Calculated properties

Q: What does HSE give for B<sub>Ga</sub>–Ca<sub>Ga</sub> in GaN (net spin 1 μB at charge 0 and 0 μB at charge -1)?
A: The mass-weighted atomic displacement between the relaxed 0 and -1 charge states is 2.23 amu^½ Å and the max. atomic displacement, 0/-1 is 0.24 angstrom.

Task: estimate the r2SCAN+rVV10 result for the etch step (*N)2ZrF2 + HF(g) → (*N)ZrF3 + *NH (HF breaking the Zr-N back bond; once the site has reacted with 1 HF; Zr in place of the reacting Si atom; the site also has a dative bond to *NH; the site also has a dative bond to *NH2) on β-Si<sub>3</sub>N<sub>4</sub>(0001) with a mixed termination of 6.0 NH<sub>2</sub> nm⁻² and 6.0 NH nm⁻² (1.50 nm² cell) (remark: the saddle covers only a later part of the step; the saddle may be that of another motion; so low a frequency is only rough).
Answer: lower limit of the transition-state imaginary vibrational frequency 53 1/cm

Q: What does r2SCAN+rVV10 give for a free-standing (101) film of 3 cation layers cut from tetragonal (P42/nmc) HfO2 (indexed on a 3.6 × 3.6 × 5.2 Å cell, with 4 H2O taken up on each face per 45 Å² cell) (remark: this method missed its lab check; the bare film is only metastable; it may have no barrier to the lower form; only metastable)?
A: The adsorption energy per H<sub>2</sub>O relative to the bare film (negative if favorable) is -1.281 eV.

Task: estimate the harmonic transition-state theory on rev-vdW-DF2 result for the reaction Co(acac)2* → Co(acac)* + acac* on Co/Si-terminated CoSi(100) precovered with 1.9 acac per nm² (1.56 nm² cell, acac: acetylacetonate) (remark: this method missed its lab check on clean surfaces' barriers; a lower path may have been missed; only an estimate, as no saddle converged; may be too fast, as any rise to the separated fragments isn't counted).
Answer: log10 of the forward rate constant in s⁻¹ at 200 °C -15.5, log10 of the forward rate constant in s⁻¹ at 300 °C -10.8, log10 of the forward rate constant in s⁻¹ at 400 °C -7.4 and log₁₀ of the reaction probability per gas-surface collision at 300 °C, without blocking by the layer -21.5

Q: What does r2SCAN+rVV10 give for a bilayer of MoSSe (Se-Mo-S from the bottom) on MoSSe (S-Mo-Se from the bottom) with its upper layer shifted 5/12 of the cell's long diagonal from AbA AbA stacking (under a vertical pressure of 4 GPa, sites lettered from the bottom, anions in capitals, AbA BcB is at 1/3) (remark: not checked against measurements)?
A: The relative stacking enthalpy (AbA BcB set to zero) is 19.62 meV per unit cell, the interlayer separation measured between the facing planes of atoms is 2.998 angstrom and the electrostatic potential difference (vacuum above minus vacuum below) is -50.3 mV.

Q: What does GGA-PBEsol give for the type-B close-packed step edge with a triangular microfacet on the Ti-terminated (111) face of cubic TiN in Fm-3m (unreconstructed, one layer high, from the vicinal (332) surface with terraces 13.8 Å wide, second lowest-energy edge termination in PBEsol at midway chemical potentials, whose least coordinated atom is Ti with 2 neighbours, with 0.33 fewer N atoms per period than the crystal and its terraces would have, for the Ti atom with 2 neighbours within 2.53 Å)?
A: The outward displacement from the bulk position normal to the vicinal surface is -0.25 angstrom, the average bond length change relative to bulk is -6.0 % and the occupied d-band center relative to the Fermi level is -1.99 eV.

Q: What does r²SCAN give for an O atom (bonded to 2 In and 1 Ga; to 3 In and 1 Ga without the defect; 3.07 Å from the defect) at an O vacancy with one H 3.7 Å away (charge -1; as H on metal; the missing O was bonded to 2 In and 1 Ga; the metals nearest to the vacant site are In at 2.0 Å, In at 2.0 Å, In at 3.4 Å, In at 3.4 Å and In at 3.5 Å) in a-InGaO (In:Ga = 3:1) (remark: such values missed their lab check; a learned potential made the glass; metals trap two of the electrons, and in HSE06 such forms are almost never as stable as charge +1)?
A: The ¹⁷O quadrupolar coupling constant C_Q is 4.12 MHz and the quadrupolar asymmetry is 0.47.

Q: What does PBEsol on HSE06 geometries give for B<sub>Ga</sub>–Ga<sub>As</sub> in GaAs (charge -1, spin 1/2, about Cs symmetry, nucleus: Ga with 4 As at 2.46 to 2.47 Å, 6.21 Å from the atom with the most spin, mean of 2 alike) (remark: the isotropic part lacks core polarization)?
A: The ⁶⁹Ga isotropic hyperfine coupling is 49.4 MHz and the dipolar hyperfine coupling T(⁶⁹Ga) (A∥ = A<sub>iso</sub> + 2T) is 6.71 MHz.

Task: estimate the rev-vdW-DF2 result for atomic F adsorbed on Si-terminated Mo<sub>3</sub>Si(110) precovered with 14.8 Si per nm² (1.35 nm² cell) (remark: the surface itself rearranges; the layer rearranges into a higher form than its reference, and a lower one may exist; an adsorbed state may be short-lived; the layer has a lower arrangement that the search missed).
Answer: shortest interfacial F–Si bond, adsorbate F to surface Si 1.62 angstrom

Q: What does HSE06 ΔSCF on r2SCAN+rVV10 geometries give for an N atom (in C6H6N; bonded to H and C, and to 2 La of the surface) of the adsorbed product of the step OH* + aniline → NHPh* + H2O on hydroxyl-covered hexagonal La<sub>2</sub>O<sub>3</sub>(0001) bearing 10.0 OH groups per square nanometer (coverage 0.83 per nm²) (remark: its lab check passed, but had no case like this; one of several forms of this termination; the surface is metastable, as it has a lower form; the product may have lower forms; a little less sure, as it converged slowly)?
A: The binding energy E<sub>b</sub> of the nitrogen 1s level with respect to the vacuum level of the surface without adsorbates (calibrated to one measured line) is 400.78 eV.

Task: estimate the TASK result for N on Si's site near the interface of SiO2 on Si(001) (model 2) (8.3 Å into the Si from interface 1) (remark: one site in one model; shallow levels aren't counted).
Answer: thermodynamically stable charge state with the Fermi level at the Si valence band maximum 1 e and stable charge state with the Fermi level at the conduction band minimum of Si -1 e

Q: What does PBEsol on HSE06 geometries give for Sn<sub>Si</sub>–Na<sub>i</sub> in alpha-quartz SiO<sub>2</sub> (charge 0, spin 1/2, about C1 symmetry, nucleus: O with 1 Si at 1.59 Å, 1 Sn at 2.03 Å and 1 Na at 2.19 Å, 2.03 Å from the atom with the most spin)?
A: The a<sub>iso</sub>(¹⁷O) is -24.9 MHz, the A<sub>dip</sub>(¹⁷O) (A∥ = A<sub>iso</sub> + 2A_dip) is -4.64 MHz, the C<sub>Q</sub>(¹⁷O) is -4.88 MHz and the atomic spin population (Voronoi partitioning) is 0.031 electrons.

Q: What does transition-state theory with Eckart tunneling on PBE0-D3(BJ)//ωB97X-D3(BJ) give for the gas-phase abstraction Ir(EtCp)(CO)2 + O → Ir(cyclo[C(CHCH3)CHCHCHCH])(CO)2 + OH (remark: not checked against measurements; overstated, as the saddle lies below the reactants)?
A: The log10 of the bimolecular rate constant in cm³/(molecule·s) at 100 °C (high-pressure limit) is -9.2, the log10 of the bimolecular rate constant in cm³/(molecule·s) at 200 °C (high-pressure limit) is -9.2, the log10 of the bimolecular rate constant in cm³/(molecule·s) at 300 °C (high-pressure limit) is -9.3 and the log10 of the bimolecular rate constant in cm³/(molecule·s) at 400 °C (high-pressure limit) is -9.4.

Task: estimate the rev-vdW-DF2 result for CuI* decomposition to Cu* + I* over Al-terminated θ-CuAl<sub>2</sub> (001) pre-covered by 15.7 Al nm⁻² (1.46 nm² cell) (remark: this method missed its lab check on clean surfaces' barriers; the surface itself rearranges; it may split as it lands).
Answer: intrinsic activation energy of the surface step, from the adsorbed reactant 0.03 eV

Q: What does rev-vdW-DF2 give for 4-layer GaS with AbbA BccB CbbC BccB stacking (sites lettered from the bottom, anions in capitals) (remark: not checked against measurements)?
A: The vertical distance between the adjacent surface atomic planes of layers 1 and 2, counted from the bottom is 3.124 angstrom, the vertical distance between the adjacent surface atomic planes of layers 2 and 3, counted from the bottom is 3.156 angstrom and the vertical distance between the adjacent surface atomic planes of layers 3 and 4, counted from the bottom is 3.162 angstrom.

Q: What does r2SCAN+rVV10 + transition-state theory with a kT/h prefactor give for regular Si–N bond, near-interface, Si<sub>3</sub>N<sub>4</sub> on Al<sub>0.25</sub>Ga<sub>0.75</sub>N polar faces (1.1 Å into the amorphous Si3N4 from interface 2, the N face, (000-1), of Al0.25Ga0.75N against Si3N4, total charge 0, reaction: Si-N + H2O → Si-OH + H-N) (remark: one path at one site in one model; the bonds that change differ from those named; an end point may not be fully relaxed; may include a change elsewhere in the stack; more than one step, with one saddle converged; not checked against measurements)?
A: The lg(k<sub>f</sub>/s⁻¹), ZPE-corrected, at 125 °C is -11.3 and the lg(k<sub>f</sub>/s⁻¹), ZPE-corrected, at 400 °C is -1.2.

Q: What does r²SCAN give for one impact of a neutral 25 eV He atom on bare W(100) slab (incident along the normal, on a line that passes 0.93 Å from W at the top and 1.44 Å from W 1.5 Å below the top, slab at 0 K) (remark: not checked against measurements; one trajectory, not a mean)?
A: The ΔE<sub>final</sub> of the relaxed He-holding slab and everything that left it, at rest, relative to the untouched slab plus free He is 6.24 eV.

Task: estimate the optB88-vdW//rev-vdW-DF2 result for IrCp(CO)2 adsorbed on Ir(100) (remark: the same calculation in rev-vdW-DF2 missed its lab check; an adsorbate's ring lies on the surface, and has nearly left its metal).
Answer: adsorption energy (negative values indicate binding) -4.53 eV and formation energy referenced to solid Ir and gas-phase CH<sub>4</sub>, H<sub>2</sub>O and H<sub>2</sub> 5.60 eV

Q: What does DD-r2SCAN give for Ga on Sb's site next to Ga on Sb's site in zinc-blende GaSb in F-43m (in its lowest form at each charge) (remark: the pair may not be bound; not checked against measurements)?
A: The (2−/3−) thermodynamic transition level above the valence band edge is 0.57 eV, the pressure dependence of the (-2/-3) level above E<sub>V</sub>, d(E<sub>T</sub> − E<sub>V</sub>)/dP is 14 meV/GPa and the pressure dependence of the (-2/-3) level depth below E<sub>C</sub>, d(E<sub>C</sub> − E<sub>T</sub>)/dP is 131 meV/GPa.

Task: estimate the LDA result for polar orthorhombic (Pca21) ZrO<sub>2</sub> with S on 6.25% of the anion sites (stress-free, Zr32O60S4 cell, uniform polarization reversal with the polar and spacer layers swapping roles) (remark: not checked against measurements).
Answer: polarization switching barrier 117.2 meV per formula unit, total energy change on polarization reversal with the dopant configuration frozen 84.6 meV per formula unit and c-axis spontaneous polarization, half the polarization change on switching 57.0 μC cm⁻²

Q: What does rev-vdW-DF2 give for the decomposition of surface-bound Si<sub>3</sub>H<sub>8</sub> to surface-bound SiH<sub>3</sub>SiHSiH<sub>3</sub> and H on Si-terminated PtSi(011) (b < a < c) bearing an Si precoverage of 15.8 per nm² (1.58 nm² cell) (remark: not checked against measurements; the surface itself rearranges; the layer rearranges into a lower form than its reference; an adsorbed state may be short-lived; the search may have missed a lower arrangement of the layer)?
A: The reaction energy for separately adsorbed reactants and products is -1.37 eV.

Task: estimate the binary-encounter-Bethe (BEB) theory on G0W0 levels//ωB97X-D3(BJ) result for gaseous NbF5(NMe3) (name: pentafluoro(trimethylamine)niobium) (remark: not checked against measurements).
Answer: Maxwellian EII rate coefficient at kT_e = 2 eV 1.1e-16 m³/s, Maxwellian EII rate coefficient at kT_e = 3 eV 1.5e-15 m³/s, Maxwellian EII rate coefficient at kT_e = 5 eV 1.4e-14 m³/s and Maxwellian EII rate coefficient at kT_e = 10 eV 1e-13 m³/s

Q: What does r2SCAN+rVV10 give for the etch step *Al + *OH + HF(g) + HF(g) → *Al-F + HF(g) + H2O(g) (HF turning OH into H2O, with a second HF as the proton's relay) on (0001)-oriented α-Al<sub>2</sub>O<sub>3</sub> with a hydroxylated surface containing 15.3 bridged OH groups/nm² (1.37 nm² cell) (remark: the saddle covers only a later part of the step)?
A: The ΔE<sub>ZPE</sub> for the barrier measured from the adsorbed state is 0.01 eV and the ZPE correction to E<sub>TS</sub> (referenced to separated reactants) is 0.14 eV.

Q: What does r2SCAN+rVV10 with HSE06 band edges give for the Si<sub>Sb</sub> defect in orthorhombic Sb<sub>2</sub>S<sub>3</sub> (on the 4c site with 5 S neighbours at a mean 2.70 Å, in the growth that favours it most, with chemical potentials relative to the elements of -1.19 eV for Si and 0 eV for Sb) (remark: not checked against measurements)?
A: The energy of formation for net charge +1 with the electron chemical potential at the VBM is 0.09 eV, the energy of formation for net charge 0 with the electron chemical potential at the VBM is 1.68 eV, the energy of formation for net charge -1 with the electron chemical potential at the VBM is 2.87 eV and the E<sub>form</sub> (E<sub>F</sub> at midgap) is 1.00 eV.

Task: estimate the harmonic transition-state theory on RPBE//rev-vdW-DF2 result for the reaction Si3H8* → SiH3SiH2SiH2* + H* on Ru/Si-terminated CsCl-type RuSi(110) precovered with 12.3 O per nm² (0.97 nm² cell) (remark: the surface itself rearranges; the layer rearranges into a lower form than its reference; an adsorbed state may be short-lived; it may split as it lands; the layer has a lower arrangement that the search missed; counts from the reactant's rearranged layer; the search may have missed a lower arrangement of the layer; may include a further rebuilding of the surface; the reactant is unbound in this method, so this means little).
Answer: log10 of the forward rate constant in s⁻¹ at 200 °C 1.6, log10 of the forward rate constant in s⁻¹ at 300 °C 3.3 and log10 of the forward rate constant in s⁻¹ at 400 °C 4.5

Q: What does PBEsol + Kubo-Greenwood give for random vacancies on the Al sublattice of cubic RuAl in Pm-3m (6.1 per 100 lattice sites, or 12% of the Al sites, begun with parallel moments, atoms at rest, averaged over directions, two spin channels in parallel) (remark: spin mixing could raise it; relaxed without spin)?
A: The ρ<sub>0</sub> is 39.0 μΩ·cm and the ρ<sub>res</sub>/c (c = defect concentration) is 6.4 μΩ cm per % of sites.

Q: What does harmonic transition-state theory on r2SCAN+rVV10//rev-vdW-DF2 give for the elementary step Al(C<sub>2</sub>H<sub>5</sub>)<sub>2</sub>* + Ti(CH<sub>3</sub>)Cl<sub>3</sub>* → Al(C<sub>2</sub>H<sub>5</sub>)<sub>2</sub>Cl* + Ti(CH<sub>3</sub>)Cl<sub>2</sub>* on Al-terminated Al<sub>3</sub>Ti(110) (remark: the same calculation in rev-vdW-DF2 missed its lab check on barriers; may include the slab's own magnetism; further bonds break past the saddle)?
A: The log10 of the forward rate constant in s⁻¹ at 200 °C, per site at unit coverages is 6.9, the log10 of the forward rate constant in s⁻¹ at 300 °C, per site at unit coverages is 7.9, the log10 of the forward rate constant in s⁻¹ at 400 °C, per site at unit coverages is 8.6 and the log10(k<sub>rev</sub>/s⁻¹) at 300 °C, per site at unit coverages is 10.0.

Task: estimate the ωB97M-V//ωB97X-D3(BJ) result for the gas-phase dissociation Hf(OMe)4(NMe3)⁺ (in loosely held pieces) → Hf(OMe)3(NMe3)⁺ + OCH3 (remark: not checked against measurements).
Answer: 0 K dissociation energy 1.24 eV

Q: What does r²SCAN give for the Co<sub>Hf</sub> defect in zircon-type HfSiO<sub>4</sub> (net spin 3 μB at charge -2 and 2 μB at charge -3) (remark: such energies were too low in their lab check)?
A: The vertical optical ionization energy, electron to the conduction band, initial charge state -3 is 1.07 eV and the vertical emission energy for radiative capture of a hole by the defect in charge state -3 is 4.92 eV.

Q: What does HSE06 on r2SCAN+rVV10 geometries give for wurtzite-structure GaN containing 16.7 at.% calcium and 8.33 at.% niobium relative to total cations (stress-free, one quasi-random Ga36Ca8Nb4N48 cell) (remark: this method missed its lab check)?
A: The theoretical energy band gap (counting any defect levels) is 2.47 eV.

Task: estimate the r²SCAN result for an In atom (bonded to 6 O at 2.06 to 2.31 Å) in amorphous In-Zn oxide (In:Zn = 1:5) (defect-free, quenched sample 3) (remark: such values missed their lab check, which had only other elements; a learned potential made the glass).
Answer: ¹¹⁵In NMR quadrupolar coupling parameter C_Q -257 MHz and quadrupolar asymmetry 0.40

Q: What does rev-vdW-DF2//r2SCAN+rVV10 give for the etch step (*Ge)(*GeH)2Ge(NH2) + HCl(g) → (*Ge)(*GeH)GeCl(NH2) + *GeH2 (HCl breaking the Ge-Ge chain bond) on H-terminated Ge(110) (one H per surface Ge atom) (1.36 nm² cell) (remark: not checked against measurements; a proton is already shared or passed in the adsorbed state)?
A: The adsorption energy ΔE<sub>ads</sub> of the unreacted species (more negative = more strongly bound) is -0.68 eV.